| compound | theory | result |
|---|---|---|
| P migration along the Si⁰–Si²⁺–O path at the Si(001)/SiO₂ interface under -7.0% strain (model A, entry 3, Si–Si distance 2.40 Å, Si–O–Si angle 126°) | PET-MAD (a learned potential) | formation energy relative to the atom in crystalline Si 2.96 eV; energy change in the hop 0.982 eV |
| interfacial Si hop via Si⁰-Si²⁺-O in -0.1%-strained Si(110)/SiO₂ (model D, entry #25, 2.35 Å Si-Si bond, 134° Si-O-Si angle) | hybrid DFT (HSE06) | formation energy relative to the atom in crystalline Si 2.59 eV; energy change in the hop 0.975 eV; migration barrier 1.25 eV |
| Ge migration along the O-Si⁴⁺-O path at the Si(110)/SiO₂ interface (model D, around site 8, Si-O-Si angles 127° and 136°) | PET-MAD (a learned potential) | formation energy relative to the atom in crystalline Si 4.55 eV; migration barrier 0.0376 eV |
| Si⁴⁺–O–Si⁴⁺ diffusion path of sulfur across site 31 (Si–O–Si = 142°) in a-SiO₂ structure A | PET-MAD (a learned potential) | formation energy relative to the atom in crystalline Si 1.87 eV; energy change in the hop -0.0853 eV |
| C hopping along O-Si⁴⁺-O at a Si(001)/SiO2 interface, model A (around 18: Si-O-Si 144° and 154°) | PET-MAD (a learned potential) | formation energy relative to the atom in crystalline Si 3.86 eV; energy change in the hop 0.310 eV |
| Pb hopping along Si⁰-Pb(for Si²⁺)-O at a rough Si(001)/SiO2 interface (entry 7: Si-Si 2.40 Å, Si-O-Si 132°) | PET-MAD (a learned potential) | formation energy relative to the atom in crystalline Si -0.482 eV; energy change in the hop -0.000244 eV |
| Sb diffusion step at a rough (001) Si/SiO₂ boundary (strain +5.0%, path Si³⁺→O→Si⁴⁺, across #28, Si-O-Si = 163°) | HSE06 (CP2K, on relaxed structures, mesh: 1, test path: True) | formation energy relative to the atom in crystalline Si 4.11 eV; migration barrier 0.266 eV |